r²SCAN+rVV10, with independent particles run on BaZnPb (space group P6_3/mmc, no. 194) finished: imaginary refractive index k of the film at 248 nm = 2.17, Re(ñ) of the film at 248 nm = 1.62
r²SCAN, with independent particles run on Sr3ZnO (space group Pm-3m) finished: imaginary refractive index k of the film at 248 nm = 1.27, Re(ñ) of the film at 248 nm = 1.28
r²SCAN, with independent particles run on Y3Pd2Si3 (space group Cmcm, no. 63) finished: imaginary refractive index k of the film at 248 nm = 2.08, Re(ñ) of the film at 248 nm = 2.09
r²SCAN with the gap of HSE06, with independent particles run on Hg5O4Br2 (space group Ibam) finished: imaginary refractive index k of the film at 248 nm = 0.76, Re(ñ) of the film at 248 nm = 2.43
r²SCAN, with independent particles run on Sc3As2 (space group Pnma) finished: imaginary refractive index k of the film at 248 nm = 2.08, Re(ñ) of the film at 248 nm = 2.23
r²SCAN+rVV10, with independent particles run on Ba3Al2Sn2 (space group Immm, no. 71) finished: imaginary refractive index k of the film at 248 nm = 2.03, Re(ñ) of the film at 248 nm = 1.34
r²SCAN, with independent particles run on SrIrAs2 (space group Cmcm) finished: imaginary refractive index k of the film at 248 nm = 1.70, Re(ñ) of the film at 248 nm = 2.23
r²SCAN, with independent particles run on Rh7Ge (space group Cmmm, no. 65) finished: imaginary refractive index k of the film at 248 nm = 2.60, Re(ñ) of the film at 248 nm = 1.19
r²SCAN, with independent particles run on LiMgNiZnGa2 (space group P3m1, no. 156) finished: imaginary refractive index k of the film at 248 nm = 2.60, Re(ñ) of the film at 248 nm = 0.88
r²SCAN, with independent particles run on Cu15Si4 (space group I-43d) finished: imaginary refractive index k of the film at 248 nm = 1.95, Re(ñ) of the film at 248 nm = 1.59
r²SCAN, with independent particles run on Sc4Ag3Ga (space group Im-3m, no. 229) finished: imaginary refractive index k of the film at 248 nm = 2.06, Re(ñ) of the film at 248 nm = 2.20
r²SCAN+rVV10, with independent particles run on CsSn6Te8 (space group P-3, no. 147) finished: imaginary refractive index k of the film at 248 nm = 2.68, Re(ñ) of the film at 248 nm = 1.33
r²SCAN, with independent particles run on ScZr2N3 (space group Immm, no. 71) finished: imaginary refractive index k of the film at 248 nm = 1.10, Re(ñ) of the film at 248 nm = 2.69
r²SCAN, with independent particles run on YHf3N4 (space group C2/m, no. 12) finished: imaginary refractive index k of the film at 248 nm = 0.72, Re(ñ) of the film at 248 nm = 2.49
r²SCAN, with independent particles run on GaSn2Bi (space group R3m, no. 160) finished: imaginary refractive index k of the film at 248 nm = 2.87, Re(ñ) of the film at 248 nm = 1.41
r²SCAN, with independent particles run on NdCu4Ag (space group F-43m) finished: imaginary refractive index k of the film at 248 nm = 2.03, Re(ñ) of the film at 248 nm = 1.81